Computed values

According to DFT-r2SCAN, TaNb₆Co₆ [R3̄m, rhombohedral] (biaxially strained by -0.75% in the (101̄0) plane) has a lattice parameter c of 25.64 Å, a volumetric mass density of 9.997 g cm⁻³, a mean nearest-neighbour distance of 2.513 Å, a minimum first-shell distance around Ta of 2.486 Å, a maximum first-shell Ta–neighbour separation r_max of 2.490 Å and a strain along the (101̄0) plane normal of 0.549 %.
According to DFT-PBEsol, Sc₂Pd₂Pb [P4/mbm, tetragonal] has an atomic volume of 19.0 Å³/atom.
At the DFT-PBEsol level, Ba₃In₂O₅Se [P4/mmm, tetragonal] shows a minimum optical phonon frequency ω_min at the Γ point (imaginary modes negative) of 35.62 cm-1.
According to DFT-PBEsol, KCdInCl₆ [P312, trigonal] (keeping the RbCdInCl₆ lattice) has a me* of 0.59 m₀.
According to PET-OMAD-S (machine-learned potential), PbMg2Se2Te [P3m1] has a C44 of 34.82 GPa, a Poisson's ratio (Voigt–Reuss–Hill average) of 0.273, a speed of sound (longitudinal, polycrystalline) of 3.860 km/s, an aggregate shear-wave velocity VS of 2.156 km/s and a θD from the mean sound velocity of 245.9 K.
According to DFT-r2SCAN, CdVO₃ [I4/mcm, tetragonal] has a volumetric mass density of 6.591 g cm⁻³, a mean nearest-neighbour distance of 2.000 Å, a lattice parameter along the a axis of 5.310 Å, a lattice parameter c of 7.555 Å and an avg. NN distance at the V site (6 neighbors) of 1.921 Å.
According to DFT-r2SCAN, Ir₄Rh₅Ni [P4/mmm, tetragonal] (uniaxial [001] strain of -1%) has a lattice parameter along the a axis of 2.710 Å, a lattice parameter c of 18.55 Å, a volumetric mass density of 16.36 g cm⁻³, a mean nearest-neighbour distance of 2.652 Å, a minimum first-shell distance around Ni of 2.556 Å and a maximum first-shell Ni–neighbour separation r_max of 2.710 Å.
According to DFT-r2SCAN, Fe₃Co₃Pd₂ [P4mm, tetragonal] has a density of states within about 0.2 eV of the Fermi energy of 0.421 states/eV per atom, a near-EF spin polarization of -43.62 % and a largest single-site spin moment (m_max) of 3.289 μB.
According to AM05, ZrRuCoMg [F4̄3m, cubic] (keeping the ZrRuCoAl lattice) has a density of states within about 0.2 eV of the Fermi energy of 0.744 states/eV per atom, a Fermi-surface average of vF of 3.755 10⁵ m/s and a largest single-site spin moment (m_max) of 0.000 μB.
According to HLE16, C₁₄H₁₆Cu₂N₈S₄ [P1̄, triclinic] (at 0.5 gigapascals) has a net spin moment of 0.05 Bohr magnetons per atom.
According to PET-OMat-S (machine-learned potential), WGa₂OF₅ [I4mm, tetragonal] (remark: without LO-TO splitting) has a highest-frequency Γ mode without LO–TO splitting of 864 cm-1.
At the r²SCAN+rVV10 level, Ti₂SnS₃Se₃ [P3m1, trigonal] shows an atomic volume of 22.1 Å³/atom.
According to HSE06+D3(BJ), NbPt₃S₈ [P3̄m1, trigonal] ((0001) plane strained biaxially by +3.6%, remaining dimensions unchanged) has a density of states within about 0.4 eV of the Fermi energy of 0.149 states/eV per atom.
According to DFT-PBEsol, ordered Ba₀.₅Sr₀.₅PbS₂ [P2/m, monoclinic] has an E_form of -1.34 eV/atom.
At the rev-vdW-DF2 level, CdTeSe₂ [C2/m, monoclinic] shows a density of states within about 0.2 eV of the Fermi energy of 0.156 states/eV per atom, a Voigt–Reuss–Hill shear modulus of 18.81 GPa, a Young's modulus (Voigt–Reuss–Hill average) of 49.89 GPa, a Poisson's ratio (Voigt–Reuss–Hill average) of 0.326, a speed of sound (longitudinal, polycrystalline) of 3.414 km/s and an aggregate shear-wave velocity VS of 1.735 km/s.
According to LAK, SrAgO₂ [P4/mmm, tetragonal] has an atomic volume of 15.5 Å³/atom.